Calculations on PF3⁻ formation from Fe(PF3)2 by gas-phase DEA with loss of neutral Fe(PF3) with PBE0-D3(BJ)//ωB97X-D3(BJ) (remark: not checked against measurements; a ground state's spin is unsure) yield a 0 K thermochemical limit for the reaction of 1.24 eV.
Calculations on gaseous Hf(SMe)4 (name: tetrakis(methanethiolato)hafnium) with ωB97M-V//ωB97X-D3(BJ) yield a Hf 5d contribution to the orbital occupied by the extra electron at the optimized anion geometry of 79 %, a C 2p contribution to the orbital occupied by the extra electron at the optimized anion geometry of 7 %, a fraction of the excess-electron orbital not spanned by the occupied free-atom shells at the anion equilibrium geometry of 8 % and a root-mean-square orbital radius r_rms of the excess electron (relaxed anion) of 1.9 angstrom.
With RPBE//rev-vdW-DF2, we obtain for MoO2Cl2 adsorbed on Mo(321) precovered with 10.8 O per nm² (1.11 nm² cell) (remark: the same calculation in rev-vdW-DF2 missed its lab check on clean surfaces; the layer rearranges into a higher form than its reference, and a lower one may exist; an adsorbed state may be short-lived; it may split as it lands) an adsorption energy difference from the bare surface (positive if weaker) of 3.81 eV.
Calculations on gaseous Ta(SH)4 (name: tetrakis(sulfanyl)tantalum) with ωB97X-D3(BJ) yield a zero-point energy of 0.999 eV.